Computed values

hydroxylated (101) surface of α-cristobalite SiO₂, 4.9 OH nm⁻², all single silanols, reaction O-Si(OEt)3* → O-SiH(OEt)2* + MeCH=O (β-hydride elimination; following O-H* + Si(OEt)4 → O-Si(OEt)3* + EtOH; the grafted Si is bonded to one O of the surface), surface cell area 1.63 nm² / HSE06-D3(BJ)//r2SCAN+rVV10 (remark: not checked against measurements) / reaction energy to the separated products: 2.33 eV / reaction energy ΔE before by-product desorption, products adsorbed: 1.95 eV / product desorption energy: 0.39 eV
SiHF₃ on the (100) surface of rhodium / RPBE//rev-vdW-DF2 (remark: the same calculation in rev-vdW-DF2 missed its lab check; some starts fell apart, so it may be short-lived) / surface binding energy of the adsorbate, Eb (negative if bound): 0.13 eV / energy of formation from HF(g), SiH₄(g) and H₂(g): -3.39 eV
cubic yttrium(III) oxide (space group Ia-3), silicon substitutional on yttrium, charge 0, spin 1/2, on the Y site with 6 O at a mean 2.28 Å, about C1 symmetry, nucleus: O with 4 Y at 2.21 to 2.30 Å, 4.17 Å from the atom with the most spin / PBEsol on HSE06 geometries (remark: this charge is never the stable one; the sign means little, as η is near 1) / ¹⁷O nuclear quadrupole coupling e²Qq/h: 0.84 MHz
surface reaction SiH₃N(CH₃)₂(ads) → SiH₂N(CH₃)₂(ads) + H(ads) on Co/Si-terminated CoSi(100) initially covered with CO at 3.4 per nm², 1.17 nm² surface supercell / RPBE//rev-vdW-DF2 / TS energy vs. gas-phase reactant: -0.72 eV
Mg diffusing along the Σ11 (113)[1-10] STGB of fcc Ir / r2SCAN meta-GGA (remark: this method missed its lab check) / diffusion activation energy along [1-10], including any defect formation: 2.80 eV / diffusion activation energy along [33-2], including any defect formation: 3.76 eV / change in diffusion activation energy from bulk to boundary (direction of lowest activation energy): -1.46 eV / Ea,gb(min) − Ea,bulk + ΔE_seg: -1.67 eV
V_O filled by one H in amorphous In-Ti-O, In:Ti = 5:1, average over sites / HISS (remark: a learned potential made the glass; not checked against measurements) / insertion energy per H into the vacancy from H₂ gas, empty charge state 0, filled charge state +1, EF = CBM (negative means favourable): -0.32 eV / insertion energy per H into the vacancy from H₂ gas, empty charge state +2, filled charge state +1, EF = CBM (negative means favourable): -0.77 eV
hafnium zirconate (space group Pc), sulfur substitutional on oxygen, polar orthorhombic phase, Hf and Zr in alternate (001) planes, charge +3, spin 1/2, on the O site with 2 Hf and 1 Zr at a mean 2.11 Å, about C1 symmetry, nucleus: Zr with 7 O at 1.97 to 2.37 Å, 4.38 Å from the atom with the most spin / DD-PBE0 on HSE06 geometries (remark: this charge is never the stable one; the isotropic part is numerically unsure by about 3 MHz; the isotropic part lacks core polarization) / isotropic hyperfine parameter a for zirconium-91: -4.18 MHz
elemental tantalum (space group Im-3m), under (123)[-1-11] shear, all other stress components relaxed / RPBE (remark: not checked against measurements; in r2SCAN an instability sets in before the peak) / critical engineering shear strain at the stress peak: 20 %
AlCl₃ on N(CH₃)₂-covered, Al-terminated Al₃Ti(110) (N(CH₃)₂ coverage 3.6 nm⁻²), 1.4 nm² surface supercell / r2SCAN+rVV10//rev-vdW-DF2 (remark: the same calculation in rev-vdW-DF2 missed its lab check on clean surfaces) / surface binding energy of the adsorbate, Eb (negative if bound): -1.92 eV / ΔE_ads relative to the clean surface (positive = weaker adsorption): 0.22 eV
InGaZnO₄ quenched into the amorphous state at 270 K ps⁻¹, O atom (bonded to 3 In and 1 Zn; 3.42 Å from the defect) at an O vacancy (charge +2; the missing O was bonded to 1 In and 2 Ga; nearest metals Ga at 2.0 Å, In at 2.1 Å, In at 2.8 Å, Ga at 3.0 Å and Ga at 3.1 Å) / LAK on r2SCAN geometries (remark: such values missed their lab check; a learned potential made the glass) / ¹⁷O quadrupole coupling C_Q (eQV_zz/h): -0.95 MHz
Br-adsorbed Mo(100) (θ = 2.5 Br/nm², initially adsorbate-free surface), removal of one surface atom as Mo(g), surface unit cell of 0.79 nm² / rev-vdW-DF2//r2SCAN+rVV10 (remark: not checked against measurements; an upper bound; r2SCAN+rVV10's magnetism here may be an artefact) / removal energy of the most easily removed site found, with surface species providing any ligands: 7.25 eV
zinc monoselenide, indium–lithium complex (In_Zn–Li_Zn), charge 0, atom: In with 4 Se at 2.55 to 2.60 Å, part of the defect / r2SCAN meta-GGA / ground-state q_Bader(In): 1.12 e
Ni_i in amorphous Si₂N₂O, EF − E_VBM = Eg/2 / HSE06 on r2SCAN geometries (remark: not checked against measurements; a learned potential made the glass) / charge state with the lowest formation energy: 0.00 e
amorphous ternary oxide containing gallium and zinc in a mole ratio of 1 to 5, Zn atom (bonded to 4 O; 3.97 Å from the defect) (the higher in coupling of 2 such) at an O vacancy (charge 0; the missing O was bonded to 1 Ga and 3 Zn; nearest metals Zn at 1.4 Å, Zn at 1.8 Å, Zn at 1.9 Å, Ga at 3.0 Å and Zn at 3.4 Å) / HSE06 on r2SCAN geometries (remark: such values missed their lab check; a learned potential made the glass; includes a lasting rearrangement of the glass) / ⁶⁷Zn quadrupole coupling constant (C_Q): -12.0 MHz
CuAu-type GaInAs₂, chromium substitutional on gallium, spin magnetic moments of 3 and 4 μB in charge states 0 and -1, respectively / HISS (remark: such values missed their lab check) / effective phonon frequency ħΩ for charge state 0 in the 0/-1 configuration coordinate diagram: 13 meV / Franck–Condon relaxation energy in charge state -1 after a vertical transition from charge state 0: 0.16 eV / Huang-Rhys parameter for charge state -1, from the relaxed geometry of charge state 0: 12 / effective phonon frequency ħΩ for charge state -1 in the 0/-1 configuration coordinate diagram: 13 meV / spectral width of the emission at T = 0 K (e⁻ capture, initial q = 0): 0.11 eV
θ-CuAl₂(001) (Al-terminated)/TiN(001) CSL interface with Mn in place of Al, area per solute 0.72 nm², supercell with 1:4 surface cells, rotation angle 0°, in-plane strains in TiN of 0.3% and 0.3% / RPBE (remark: the same calculation in r2SCAN missed its lab check; an idealized interface, with no sites tried inside the TiN) / effect of solute on work of separation, per solute atom, Rice-Wang (positive = cohesion-enhancing, negative = embrittling), TiN-side fracture surface carrying the solute: 2.68 eV